{"formula": "BN", "sg": "F-43m", "case": "N on B's site, charge 0, atom: B with 4 N at 1.46 to 1.59 Å, 2.9 Å from the defect", "xc": "PBEsol ΔSCF on r²SCAN geometries", "remark": "such values missed their lab check, which had only other elements", "EB(B 1s) − EB(B 1s, perfect crystal) [eV]": -0.69}